Computed values

TiSnO3 (P21/m), interstitial Ti by r²SCAN+rVV10 with HSE06 band edges (remark: further charges may be stable) -> emission bandwidth at room temperature for hole capture by a center of charge +2 0.53 eV
orthorhombic BaZnTe2O7 (#40), C incorporated on the O sublattice, Wyckoff 4b, (x, y, z) = (0.25, 0.48, 0.97) by r²SCAN with HSE06 band edges (remark: further charges may be stable) -> emission bandwidth at room temperature for hole capture by a center of charge 0 0.50 eV
NaZnPO4 (P21/c), Pm on Na's site by r²SCAN with HSE06 band edges (remark: further charges may be stable) -> emission bandwidth at room temperature for hole capture by a center of charge 0 0.68 eV
cubic SnTe3O8 (#206), Fe incorporated on the Sn sublattice by r²SCAN with HSE06 band edges (remark: further charges may be stable) -> PL FWHM (300 K, electron capture, initial charge +1) 0.66 eV
6H-ZnS (#186), vacant Zn site, Wyckoff site 2b, x = 1/3, y = 2/3, z = 0.83 by r²SCAN with HSE06 band edges (remark: further charges may be stable) -> PL FWHM (300 K, electron capture, initial charge -1) 0.35 eV
rhombohedral La2MgNiO6 (#148), N incorporated on the O sublattice by r²SCAN with HSE06 band edges -> emission bandwidth at room temperature for hole capture by a center of charge -1 0.45 eV
monoclinic YBS3O12 (#15), N incorporated on the O sublattice, 8f (0.03, 0.25, 0.88) by r²SCAN with HSE06 band edges -> PL FWHM (300 K, electron capture, initial charge 0) 0.98 eV
monoclinic Ca3Ge2As4 (#14), Sn incorporated on the As sublattice, crystallographic site 4e, x/a = 0.49, y/b = 0.2, z/c = 0.77 by r²SCAN with HSE06 band edges -> PL FWHM (300 K, electron capture, initial charge 0) 0.24 eV